Computed values

- RuCoNiGe6 (space group P3m1): MACE-MPA-0 (machine-learned potential) (remark: without LO-TO splitting) top optical phonon 222 cm-1
- HfZr2TiSi8 (space group Cm), +6.75% shear strain between [001] and [010]: LDA density of states within about 0.4 eV of the Fermi level 0.278 states/eV per atom
- BeY3PS4 (space group P-43m), (001) biaxial strain, ε = -4.5%: PW91 calculated band gap 1.27 eV
- Cd2CuO3 (space group Immm): PBEsol longest distance from Cu to its first shell of neighbours 1.938 Å
- Cs2InAlH6 (space group Fm-3m): PBEsol energy of formation -0.14 eV/atom
- MgPbBi2 (space group P4/mmm), (001) biaxial strain, ε = +2.4%: PBEsol volume 28.8 Å³/atom
- rutile vanadium(IV) oxide: PBE density of states within about 0.2 eV of the Fermi level 0.512 states/eV per atom, spin polarisation near the Fermi level 96.57 %, largest spin moment on one atom 0.839 μB
- Zr3W3Sb2 (space group R32): PBE density of states within about 0.2 eV of the Fermi level 0.471 states/eV per atom